First-principles data

According to DFT (LDA), centrosymmetric orthorhombic HfO2 (Pbcn) (in-plane lattice fixed to the polar phase's (001) plane at -3% biaxial strain, most stable orientation of this phase) (remark: not checked against measurements) has an energy referenced to the polar Pca21 film of 53.5 meV per formula unit.

According to DFT-PBEsol, monoclinic (P21/c) ZrO2 (clamped to the polar phase's (111) plane at -1% biaxial strain, in its own lowest orientation) (remark: not checked against measurements; the monoclinic phase is strongly distorted) has an energy referenced to the polar Pca21 film of 20.4 meV per formula unit.

At the DFT-PBEsol level, antipolar orthorhombic (Pbca) ZrO2 with Ti on 6.25% of the cation sites (clamped to the polar phase's (111) plane at -1% biaxial strain, in its own lowest orientation, one quasi-random Zr30Ti2O64 cell) (remark: not checked against measurements) shows an energy referenced to the polar Pca21 film of -12.9 meV per formula unit.

At the DFT (LDA) level, Sc-doped, O-deficient tetragonal ZrO2 (P42/nmc) with Sc on 6.25% of cation sites and compensating vacancies on 1.56% of O sites (in-plane lattice fixed to the polar phase's (111) plane at +3% biaxial strain, most stable orientation of this phase, one Zr30Sc2O63 special quasirandom structure) (remark: the same calculation in r2SCAN+rVV10 missed its lab check; the polar phase is strongly distorted; the tetragonal cell is distorted, and is tetragonal only on average) shows an energy referenced to the polar Pca21 film of -18.2 meV per formula unit.

At the HSE06 on r2SCAN+rVV10 geometries level, Hf0.5Zr0.5O2:Ca (Pca2₁, 3.12% cation-site substitution, 1.56% of O sites vacant for charge balance) (in-plane lattice fixed to the polar phase's (111) plane at +1% biaxial strain, most stable orientation of this phase, one Zr16Hf15CaO63 special quasirandom structure) (remark: not checked against measurements) shows an energy referenced to the polar Pca21 film of 0.0 meV per formula unit.

At the HSE06 on r2SCAN+rVV10 geometries level, Hf0.5Zr0.5O2 with the monoclinic P21/c structure, Sc acceptors on 6.25% of the cation sublattice, O-site vacancies (1.56%) providing charge compensation (in-plane lattice fixed to the polar phase's (111) plane at 0% biaxial strain, most stable orientation of this phase, one Hf15Zr15Sc2O63 special quasirandom structure) (remark: not checked against measurements; the monoclinic phase is strongly distorted) shows an energy referenced to the polar Pca21 film of 13.0 meV per formula unit.

According to r2SCAN+rVV10, Ba-doped, O-deficient tetragonal ZrO2 (P42/nmc) with Ba on 3.12% of cation sites and compensating vacancies on 1.56% of O sites (in-plane lattice fixed to the polar phase's (111) plane at -3% biaxial strain, most stable orientation of this phase, one Zr31BaO63 special quasirandom structure) (remark: this method missed its lab check; the tetragonal cell is distorted, and is tetragonal only on average) has an energy referenced to the polar Pca21 film of -38.0 meV per formula unit.

At the DFT-r2SCAN level, ZrO2:Mg (Pca2₁, 3.12% cation-site substitution, 1.56% of O sites vacant for charge balance) (in-plane lattice fixed to the polar phase's (001) plane at +1% biaxial strain, most stable orientation of this phase, one Zr31MgO63 special quasirandom structure) (remark: not checked against measurements) shows an energy referenced to the polar Pca21 film of -5.2 meV per formula unit.

According to r2SCAN+rVV10, tetragonal (P42/nmc) Hf0.5Zr0.5O2 with Gd on 6.25% of the cation sites and compensating vacancies on 1.56% of the O sites (clamped to the polar phase's (111) plane at +3% biaxial strain, in its own lowest orientation, one quasi-random Hf15Zr15Gd2O63 cell) (remark: this method missed its lab check; the tetragonal cell is distorted, and is tetragonal only on average) has an energy referenced to the polar Pca21 film of -5.0 meV per formula unit.

At the DFT-PBEsol level, polar orthorhombic (Pca21) ZrO2 with Ca on 3.12% of the cation sites and compensating vacancies on 1.56% of the O sites (clamped to the polar phase's (111) plane at +1% biaxial strain, in its own lowest orientation, one quasi-random Zr31CaO63 cell) (remark: not checked against measurements) shows an energy referenced to the polar Pca21 film of 0.0 meV per formula unit.

At the DFT (LDA) level, Gd-doped, O-deficient tetragonal ZrO2 (P42/nmc) with Gd on 6.25% of cation sites and compensating vacancies on 1.56% of O sites (in-plane lattice fixed to the polar phase's (111) plane at -1% biaxial strain, most stable orientation of this phase, one Zr30Gd2O63 special quasirandom structure) (remark: the same calculation in r2SCAN+rVV10 missed its lab check) shows an energy referenced to the polar Pca21 film of -24.6 meV per formula unit.

According to DFT-PBEsol, tetragonal (P42/nmc) HfO2 with Ce on 6.25% of the cation sites (clamped to the polar phase's (111) plane at +3% biaxial strain, in its own lowest orientation, one quasi-random Hf30Ce2O64 cell) (remark: the same calculation in r2SCAN+rVV10 missed its lab check; the tetragonal cell is distorted, and is tetragonal only on average) has an energy referenced to the polar Pca21 film of 2.0 meV per formula unit.

According to DFT-PBEsol, HfO2 with the monoclinic P21/c structure, Ba acceptors on 3.12% of the cation sublattice, O-site vacancies (1.56%) providing charge compensation (in-plane lattice fixed to the polar phase's (001) plane at +1% biaxial strain, most stable orientation of this phase, one Hf31BaO63 special quasirandom structure) (remark: not checked against measurements) has an energy referenced to the polar Pca21 film of -42.6 meV per formula unit.

At the HSE06 on r2SCAN+rVV10 geometries level, ZrO2:Y (Pca2₁, 6.25% cation-site substitution, 1.56% of O sites vacant for charge balance) (in-plane lattice fixed to the polar phase's (001) plane at +2% biaxial strain, most stable orientation of this phase, one Zr30Y2O63 special quasirandom structure) (remark: not checked against measurements) shows an energy referenced to the polar Pca21 film of -14.7 meV per formula unit.

According to DFT-PBEsol, tetragonal (P42/nmc) Hf0.5Zr0.5O2 with Ce on 6.25% of the cation sites (clamped to the polar phase's (111) plane at +1% biaxial strain, in its own lowest orientation, one quasi-random Hf15Zr15Ce2O64 cell) (remark: the same calculation in r2SCAN+rVV10 missed its lab check) has an energy referenced to the polar Pca21 film of 35.7 meV per formula unit.

According to HSE06 on r2SCAN+rVV10 geometries, Y-doped, O-deficient tetragonal Hf0.5Zr0.5O2 (P42/nmc) with Y on 6.25% of cation sites and compensating vacancies on 1.56% of O sites (in-plane lattice fixed to the polar phase's (001) plane at 0% biaxial strain, most stable orientation of this phase, one Hf15Zr15Y2O63 special quasirandom structure) (remark: the same calculation in r2SCAN+rVV10 missed its lab check; the tetragonal cell is distorted, and is tetragonal only on average) has an energy referenced to the polar Pca21 film of 28.5 meV per formula unit.

At the DFT-r2SCAN level, antipolar orthorhombic (Pbca) Hf0.5Zr0.5O2 with La on 6.25% of the cation sites and compensating vacancies on 1.56% of the O sites (clamped to the polar phase's (001) plane at -1% biaxial strain, in its own lowest orientation, one quasi-random Hf15Zr15La2O63 cell) (remark: not checked against measurements) shows an energy referenced to the polar Pca21 film of -11.7 meV per formula unit.

At the DFT (LDA) level, antipolar orthorhombic (Pbca) Hf0.5Zr0.5O2 with Ge on 6.25% of the cation sites (clamped to the polar phase's (001) plane at +1% biaxial strain, in its own lowest orientation, one quasi-random Hf15Zr15Ge2O64 cell) (remark: not checked against measurements) shows an energy referenced to the polar Pca21 film of 10.7 meV per formula unit.

According to r2SCAN+rVV10, HfO2 with the monoclinic P21/c structure, Sr acceptors on 3.12% of the cation sublattice, O-site vacancies (1.56%) providing charge compensation (in-plane lattice fixed to the polar phase's (001) plane at +3% biaxial strain, most stable orientation of this phase, one Hf31SrO63 special quasirandom structure) (remark: not checked against measurements) has an energy referenced to the polar Pca21 film of -95.3 meV per formula unit.

According to DFT-PBEsol, polar orthorhombic (Pca21) ZrO2 with Sr on 3.12% of the cation sites and compensating vacancies on 1.56% of the O sites (clamped to the polar phase's (001) plane at -1% biaxial strain, in its own lowest orientation, one quasi-random Zr31SrO63 cell) (remark: not checked against measurements) has an energy referenced to the polar Pca21 film of 0.0 meV per formula unit.

According to DFT-r2SCAN, HfO2:Mg (Pca2₁, 3.12% cation-site substitution, 1.56% of O sites vacant for charge balance) (in-plane lattice fixed to the polar phase's (001) plane at -3% biaxial strain, most stable orientation of this phase, one Hf31MgO63 special quasirandom structure) (remark: not checked against measurements) has an energy referenced to the polar Pca21 film of -61.4 meV per formula unit.

At the HSE06 on r2SCAN+rVV10 geometries level, t-phase Hf0.5Zr0.5O2 (space group P42/nmc) with 6.25 cation% Si (in-plane lattice fixed to the polar phase's (111) plane at -2% biaxial strain, most stable orientation of this phase, one Hf15Zr15Si2O64 special quasirandom structure) (remark: the same calculation in r2SCAN+rVV10 missed its lab check; the tetragonal cell is distorted, and is tetragonal only on average) shows an energy referenced to the polar Pca21 film of -67.3 meV per formula unit.

According to HSE06 on r2SCAN+rVV10 geometries, monoclinic Hf0.5Zr0.5O2 (P21/c) (in-plane lattice fixed to the polar phase's (001) plane at +3% biaxial strain, most stable orientation of this phase, one Hf16Zr16O64 special quasirandom structure) (remark: not checked against measurements) has an energy referenced to the polar Pca21 film of -128.7 meV per formula unit.